Simulation summary

crystal; case; method; remark; result
second intermediate on the aqueous OH⁻ pathway for breaking the Si-Si bond of the Si(OH)₃-Si(SiH₃)₃ silicon cluster; "3 further explicit waters, etchant at 1 mol/L, associative path; at this point: with the bond broken and a new group on the center"; B3LYP-D4/C-PCM; -; interatomic distance r(Si-Si) for the bond to the departing group 4.031 Å
amorphous indium zinc oxide with an atomic In:Zn ratio of 5:1; "In atom (with a share of the trapped electrons; neighbours O at 2.02, 2.16 and 2.29 Å; nearest metal In at 2.89 Å; 2.79 Å from the defect) at interstitial H (charge -1; as a hydroxyl; nearest metals Zn at 2.6 Å, In at 2.6 Å, In at 2.7 Å, In at 2.8 Å and In at 2.8 Å)"; HSE06 ΔSCF on r2SCAN geometries; "not checked against measurements; a learned potential made the glass; it may ionize in a larger cell; metals trap two of the electrons, and in HSE06 such forms are almost never as stable as charge +1; includes a lasting rearrangement of the glass; without the cell's charged background, about 0.2 eV higher per unit of positive charge"; core-electron binding energy shift ΔCEBE of In 3d from the In mean in the defect-free film -0.29 eV
bare rutile TiO2(110); "etch step *OH + *OH → *O + H2O(g) (H2O forming from OH and a neighbouring OH; once the site has reacted with 2 HCl), 1.15 nm² cell"; transition-state theory on ωB97M-V//r2SCAN+rVV10; "not checked against measurements; sensitive to the slab's thickness; the initial surface may have a lower form; the products lie above the transition state"; "log10 of the barrier-crossing rate constant in s⁻¹ at 25 °C -13.2; log10 of the barrier-crossing rate constant in s⁻¹ at 250 °C -1.9; log10 of the barrier-crossing rate constant in s⁻¹ at 600 °C 4.1"
hydroxylated wurtzite ZnO(10-10), with 3.0 terminal OH, 3.0 bridging OH and 3.0 H2O per nm²; etch step *Zn + *OH + HF(g) → *Zn-F + H2O(g) (HF turning OH into H2O), 1.34 nm² cell; HSE06-D3(BJ)//r2SCAN+rVV10; not checked against measurements; "ΔE‡ relative to the adsorbed reactants 0.20 eV; ΔETS vs. isolated reactants -0.60 eV; reverse barrier height measured from the adsorbed product state 0.40 eV; overall activation barrier including desorption (largest uphill energy difference from any state to a later one) 0.70 eV"